r2SCAN gives scandium-doped wurtzite AlN (8.33% of cation sites) ((0001) layer under equibiaxial strain of -1%, one Al₄₄Sc₄N₄₈ special quasi-random cell, domain-wall-free polarity inversion through the h-BN-like layered structure) (remark: not checked against measurements) a barrier height for polarization switching of 465.0 meV per formula unit and an energy difference between the reversed and initial states at fixed dopant positions of 0.0 meV per formula unit.
ωB97X-D3(BJ) gives gaseous WOCl3 a μ_tot of 1.29 D.
rev-vdW-DF2 predicts that the reaction cyclo[C(CH2CH3)CH2CH2CHCH]* → EtCpH* + H* on Co(0001) (EtCpH: 1-ethylcyclopentadiene) (remark: this method missed its lab check) has a forward barrier E_a,fwd, referenced to the adsorbed reactant of 0.29 eV.
r2SCAN gives As substituting for Si at the Σ13 (510)[001] symmetric tilt grain boundary in diamond-cubic Si (substituting for Si 0.3 Å from the boundary plane, charge 0, one solute atom per 1.51 nm²) (remark: not checked against measurements; a carrier is delocalized, so it depends on the cell's size) a segregation energy relative to a substitutional site in bulk Si (negative = favorable segregation) of -0.09 eV.
optB88-vdW//rev-vdW-DF2 predicts that Ru(CH₂CHCCH₂) adsorbed on the Ru (10-15) facet (remark: the same calculation in rev-vdW-DF2 missed its lab check) has a reaction energy of formation from solid ruthenium, gaseous CH₄ and gaseous H₂ of 3.00 eV.
DLPNO-CCSD(T)/CBS//B3LYP-D4 plus ωB97M-V/SMD solvation with no outer waters gives the solution-phase exchange [MoO₂(O₂)(OH)]⁻ + H₂O₂ ⇄ [MoO(O₂)₂(OH)]⁻ + H₂O (solvent: water) (ligand, in any protonation state: peroxide) (remark: not checked against measurements, and ωB97M-V/SMD's mean absolute error on binding constants is 8.1 log units) a logarithmic equilibrium constant log K at 25 °C of 5.4.
ωB97X-D3(BJ) predicts that gaseous RhF(CO)2⁻ (doublet, anion of: dicarbonylfluororhodium) has a minimum Hirshfeld spin population on a single CO ligand of 0.16 and a max. Hirshfeld spin population per carbonyl ligand of 0.17.
r2SCAN predicts that an O atom (of a hydroxyl; neighbours In at 2.24 Å (which has 6 O), In at 2.31 Å (5 O), In at 2.33 Å (6 O); H at 0.982 Å; 0.98 Å from the defect) at interstitial H (charge -1; as a hydroxyl; nearest metals In at 2.4 Å, In at 2.6 Å, In at 2.6 Å, Ga at 2.7 Å and In at 3.0 Å) in amorphous oxide with a metal composition of In:Ga:Zn = 5:1:3 (remark: not checked against measurements; a learned potential made the glass; the structure isn't a minimum in HSE06; it may ionize in a larger cell; metals trap two of the electrons, and in HSE06 such forms are almost never as stable as charge +1; without the cell's charged background, about 0.2 eV higher per unit of positive charge; with the core hole its sign may differ) has an initial-state oxygen 1s core-electron binding energy minus its mean value in the film without defects of 0.65 eV and an initial-state ΔBE(O 1s) vs. the same atom without the defect of 0.69 eV.
r2SCAN gives hydrogen diffusing interstitially in zinc-blende cadmium telluride (space group F-43m, No. 216) (path: the lowest for long-range travel, charge +1) (remark: not checked against measurements) a migration barrier of 0.55 eV, a pressure derivative of the migration barrier, dE_m/dP of -11.3 Å3, a dE_m/dε for in-plane biaxial strain, (001) plane (ε > 0 in tension, min. over orientations) of 2 meV/%, a dE_m/dε for in-plane biaxial strain, (001) plane (ε > 0 in tension, max. over orientations) of 52 meV/%, a lowest (signed) strain coefficient of the migration energy among orientations, under uniaxial tension along [110] of 1 meV/% and a (∂E_m/∂ε)_max over orientations, uniaxial stress along [110], tension positive of 52 meV/%.
DD-r²SCAN predicts that a ruthenium dopant on a hafnium site (Ru_{Hf}) in monoclinic hafnium oxide (spin-polarized, total moment 3 μB at charge state +1 and 2 μB at charge state 0) has a mass-weighted lattice relaxation ΔQ between the +1 and 0 charge states of 1.68 amu^½ Å and a largest atom displacement on changing charge state, +1/0 of 0.14 Å.
r²SCAN on r²SCAN+rVV10 geometries predicts that a surface O atom (bonded to Ti, and to Ti of the adsorbate; 0.3 Å below the adsorbate-free surface's top heavy atom) beside the adsorbed product of the step O-Ti(OiPr)3* + O3 → O-Ti(OiPr)2(OCMe2-OOOH)* (earlier: Ti(OiPr)4 binds at O-H and loses OiPr as iPrOH) on TiO₂(001) (anatase, hydroxylated, terminal OH at 4.7 nm⁻²) (θ = 0.78 nm⁻²) (remark: the real surface's full reconstruction is left out; the product may have lower forms) has a ground-state Bader charge of O of -1.08 e and a Bader charge on O in the core-hole state, including the charge of the hole of -0.69 e.
transition-state theory on CCSD(T)//PBE0-D3(BJ) gives the gas-phase reaction Ru(MeCp)(dmpd) + H2 → Ru(dmpd)H + MeCpH (dmpd: 2,4-dimethylpentadienyl) (remark: not checked against measurements; the saddle lies below the separated products; oxidative addition wasn't searched) a common logarithm of the pseudo-unimolecular rate constant in s⁻¹ at 200 °C with the co-reactant at 100 Pa of -23.6, a common logarithm of the pseudo-unimolecular rate constant in s⁻¹ at 300 °C with the co-reactant at 100 Pa of -17.7 and a common logarithm of the pseudo-unimolecular rate constant in s⁻¹ at 400 °C with the co-reactant at 100 Pa of -13.5.
RPBE//rev-vdW-DF2 gives the reaction SiCl2SiCl3* → SiCl3* + SiCl2* on Si-terminated CoSi2(111) a forward barrier E_a,fwd, referenced to the adsorbed reactant of 0.63 eV.
harmonic transition-state theory on RPBE//rev-vdW-DF2 gives the reaction Cu(P(CH3)3)(acac)* → Cu(acac)* + P(CH3)3* on Al-terminated θ-CuAl2(001) (acac: acetylacetonate) (remark: the surface itself rearranges; the barrier may be far too high, as the path may not begin at the reactant's lowest pose) a log10 of the reverse rate coefficient in s⁻¹ per surface site at 300 °C, for unit coverages of the reacting species of 6.5.
r²SCAN-D4//ωB97X-D3(BJ) gives the reactant complex of the gas-phase reaction MoCp2 + Si(NH2)4 → MoH(NHSi(NH2)3)Cp2 (triplet; second reactant: a molecular model of an amino group; surface modeled: silicon nitride) (remark: not checked against measurements) an enthalpy change from the free reactants at 298 K of -23.1 kJ mol⁻¹.
PBE0-D3(BJ) gives gaseous Ru(EtCp)(dmpd) (dmpd: 2,4-dimethylpentadienyl) a shortest center-to-ligand Ru-C distance of 2.143 Å, a longest center-to-ligand Ru-C distance of 2.214 Å, an intrinsic atomic orbital charge on the central Ru of 0.66 e and a q_Bader(Ru), central atom of 0.68 e.